Computed values

Within r2SCAN with HSE06 band edges, Gd on Cu's site in chalcopyrite CuAlS2 (space group I-42d) (remark: further charges may be stable) is found to have a non-4f unpaired-electron count for net charge +2 of 0.00, a non-4f unpaired-electron count for net charge 0 of 0.00, a non-4f unpaired-electron count for net charge -1 of 1 and a non-4f unpaired-electron count for net charge -2 of 0.00. Tm on Cs's site in anti-CdCl2-type Cs2O (space group R-3m) was studied in r2SCAN+rVV10 with HSE06 band edges (remark: further charges may be stable), where its non-4f unpaired-electron count for net charge +2 equals 0.00, its non-4f unpaired-electron count for net charge +1 equals 1 and its non-4f unpaired-electron count for net charge 0 equals 0.00. Within r2SCAN+rVV10 with HSE06 band edges, the point defect Tb_K in monoclinic CsKZrS3 (space group C2/c, monoclinic) (remark: further charges may be stable) is found to have a non-4f unpaired-electron count for net charge +2 of 0.00 and a non-4f unpaired-electron count for net charge +1 of 1. Nd on Mg's site in wurtzite MgTe (space group P63mc) was studied in r2SCAN+rVV10 with HSE06 band edges (remark: further charges may be stable), where its non-4f unpaired-electron count for net charge +1 equals 0.00 and its non-4f unpaired-electron count for net charge 0 equals 1. The point defect Tm_Sr in monoclinic SrSc2F8 (space group C2/m, monoclinic) was studied in r2SCAN with HSE06 band edges (remark: further charges may be stable), where its non-4f unpaired-electron count for net charge +1 equals 0.00 and its non-4f unpaired-electron count for net charge 0 equals 1. The point defect Gd_Ca in double perovskite tricalcium tungstate (4e Wyckoff site, (x, y, z) = (0.23, 0.06, 0.74)) was studied in r2SCAN with HSE06 band edges (remark: further charges may be stable), where its non-4f unpaired-electron count for net charge +1 equals 0.00 and its non-4f unpaired-electron count for net charge 0 equals 1. The point defect Nd_Ba in orthorhombic BaMgO2 (space group Cmcm, orthorhombic) was studied in r2SCAN with HSE06 band edges (remark: further charges may be stable), where its non-4f unpaired-electron count for net charge +1 equals 0.00 and its non-4f unpaired-electron count for net charge 0 equals 1. Tb on Cu's site in CuSi2P3 (space group Cc) was studied in r2SCAN with HSE06 band edges (remark: further charges may be stable), where its non-4f unpaired-electron count for net charge +2 equals 0.00 and its non-4f unpaired-electron count for net charge +1 equals 1.